| formula | case | theory | remark | segregation energy from the same defect in bulk MoSi2 (negative if bound) [eV] |
|---|---|---|---|---|
| diffusion of the Si self-interstitial along the coincidence interface of tetragonal MoSi2(110) with bcc Ta(110) | surface cell ratio 3:7, misorientation 24.7°, Ta strain ε1 = 1.4%, ε2 = -3.1% | RPBE | the same calculation in r2SCAN missed its lab check; an idealized interface | -2.97 |